Computed values

[DFT (PBEsol)] sinoite (disilicon dinitride oxide), neutral H at an interstitial site, 40-atom host supercell: M_tot per cell = 1 μB
[DFT (PBEsol)] RuNi, slab model of the (110) surface, approx. thickness: 9 Å, orientation: {100} (parent cubic basis): density of states within about 0.2 eV of the Fermi energy = 1.615 states/eV per atom
[DFT (PBE)] rhombohedral IrCo3GeSi3 in R3, neutral antisite Si on the Ir sublattice, 32-atom host supercell: calculated E_LUMO − E_HOMO = 0.000 eV
[DFT (PBEsol)] RbKBa5Sr in Amm2: density of states within about 0.4 eV of the Fermi energy = 1.509 states/eV per atom, excess enthalpy over a mechanical mixture of P-6m2 RbKBa6 and P-6m2 RbKSr6 = -0.605 meV per atom